crystal & symmetry & case & theory & remark & result \\
\hline
rhombohedral TaTe2 & R-3m & - & vdW-DF2 & without LO-TO splitting & highest Γ-point phonon frequency 187 1/cm \\
WS2 & - & sheet, +1% uniaxial strain along a shortest lattice vector & r²SCAN & - & VBM depth below vacuum 5.88 eV \\
rhombohedral In2N5Sc2Y & R3m & +0.8% biaxial strain in the (0001) plane & PET-OMat-S (machine-learned potential) & - & cell volume per atom 12.9 A^3/atom \\
cubic O8SiZr3 & P-43m & on the lattice of Zr3TiO8 & GGA-PBEsol & - & mean NN distance 1.917 Å; avg. NN distance at the Si site (4 neighbors) 1.690 Å \\
orthorhombic CoF4Fe & Cmmm & -1.6% uniaxial strain along [010] & GGA-PBE & - & b 6.681 Å; mass density 4.332 g/cm^3 \\
orthorhombic MnNaO4V & Pnma & - & PBE+U & - & largest local magnetic moment (spin contribution) 4.600 μB \\
monoclinic Se8SnTaTi2 & P2/m & - & PBE+D3(BJ) & - & unit-cell parameter a 6.418 Å; b 3.558 Å; unit-cell parameter c 11.81 Å; mass density 6.326 g/cm^3; mean NN distance 2.585 Å; β (conventional cell) 90.42 deg \\
rhombohedral CoNiRu2Si8 & R3m & at 4 GPa & GGA-PBE & - & cell volume per atom 13.8 A^3/atom \\